Simulation summary

Crystal  Space group  System  Theory  Remark  Result
SnTe (stannous telluride)  Pnma, No. 62  +2.4% biaxial strain in the (100) plane  r2SCAN+rVV10  -  strain energy 7.641 meV atom⁻¹; half-trace of the in-plane stress tensor (compression negative) 1.499 GPa
LaBaC  P4/nmm, No. 129  on the lattice of BaLaO  r²SCAN  -  average DOS within approximately ±0.2 eV of the Fermi level 1.020 states/eV per atom
ReVSe4  Cm, No. 8  at 4 GPa  r2SCAN+D3(BJ)  -  unit-cell edge length a 12.42 Å; unit-cell parameter b 3.214 Å; lattice parameter c 5.766 Å; mass per unit volume 8.179 g/cm3; mean nearest-neighbor separation 2.464 Å; shortest Se nearest-neighbour distance 2.423 Å
K2SnBr6 (potassium hexabromostannate(IV))  I4/m, No. 87  on the lattice of K2GeBr6  DFT-LDA  -  theoretical smallest valence-to-conduction band gap at the same k-point 1.556 eV
Mo3ZrSe2Te6  P3m1, No. 156  -  vdW-DF2  -  enthalpy of formation -0.4 eV atom⁻¹
Hg3SbI3  Pm  -  r²SCAN  -  hole effective mass (harmonic mean over directions) 0.100 m_e
CoMn4Ta5  P4/mmm, No. 123  -  GGA-PBEsol  -  atomic volume 14 Å³/atom
Na2HI  P4/mmm, No. 123  -  PET-MAD-S 1.6+D3(BJ) (machine-learned potential)  -  Hill shear modulus 12.15 GPa; polycrystalline Young's modulus (Hill) 30.44 GPa; second-order elastic constant C11 40.79 GPa; second-order elastic constant C12 15.21 GPa; second-order elastic constant C13 6.27 GPa; second-order elastic constant C33 47.68 GPa
Sn2MgSrO6  R3, No. 146  -  r²SCAN  -  enthalpy of formation -2.4 eV atom⁻¹
In2PAs  P4/mmm, No. 123  -  r²SCAN  -  unit-cell edge length a 3.957 Å; lattice parameter c 5.593 Å; mass per unit volume 6.362 g/cm3; mean nearest-neighbor separation 2.796 Å
Tl2Ta3S6  R32, No. 155  -  PET-MAD-S 1.6 (machine-learned potential)  -  second-order elastic constant C44 14.80 GPa; isotropic Poisson ratio (VRH) 0.275; speed of sound (longitudinal, polycrystalline) 3.509 km s⁻¹; polycrystalline transverse sound velocity 1.953 km s⁻¹; Debye temperature derived from elastic moduli 231.0 K
Ta6HfP4  P-6m2, No. 187  -  DFT-LDA  doubtful: it includes the strain energy of another functional's geometry  enthalpy of formation -0.8 eV atom⁻¹